First-principles data

| formula | space group | system | functional | remark | result |
|---|---|---|---|---|---|
| CrAsS<sub>4</sub> | - | freestanding sheet, +1.5% biaxial strain in its plane | SCAN | not the ground state | maximum local spin moment 2.925 Bohr magnetons |
| potassium iron oxide (KFe<sub>2</sub>O<sub>3</sub>) | No. 12 | - | PBE+U | - | maximum local spin moment 4.270 Bohr magnetons |
| manganese iron titanium oxide (MnFeTi<sub>2</sub>O<sub>6</sub>) | No. 146 | at 1.5 GPa | HSE06 | - | maximum local spin moment 3.941 Bohr magnetons |
| hafnium vanadium sulfide (Hf<sub>3</sub>VS<sub>8</sub>) | No. 164 | +2% biaxial strain in the (0001) plane, other dimensions held | LDA | - | maximum local spin moment 1.203 Bohr magnetons |
| titanium ruthenium oxide (TiRuO<sub>4</sub>) | No. 31 | -1.5% uniaxial strain along [001] | PBE | - | maximum local spin moment 0.127 Bohr magnetons |
| molybdenum indium selenide (Mo<sub>4</sub>InSe<sub>8</sub>) | No. 216 | -1.5% uniaxial strain along [110] | PBEsol | doubtful: the cells may differ in a second way, such as a distortion that only some of them made, so their differences needn't come from the stated change | maximum local spin moment 0.188 Bohr magnetons; total energy per atom referenced to zero strain -1.707 meV per atom; uniaxial tensile stress (negative in compression) -0.679 GPa |
| cesium manganese telluride (Cs<sub>2</sub>MnTe<sub>2</sub>) | No. 72 | -4.5% uniaxial strain along [010] | SCAN | - | maximum local spin moment 4.395 Bohr magnetons |
| LiCrOS | No. 156 | - | r2SCAN | not the ground state | maximum local spin moment 2.499 Bohr magnetons |